Simulation summary

film of fcc Al(110) on orthorhombic Ti3B4(001) | r2SCAN+rVV10 | work of separation per unit area 2.94 J/m2 | shortest interfacial contact distance 2.30 Å | work function difference (Al minus Ti3B4) 0.313 eV
P63/mmc Pt2Si3(10-10) on Fm-3m HfN(100) | r2SCAN+rVV10 | work of separation per unit area 2.19 J/m2 | shortest interfacial contact distance 1.88 Å | work function difference (Pt2Si3 minus HfN) 2.77 eV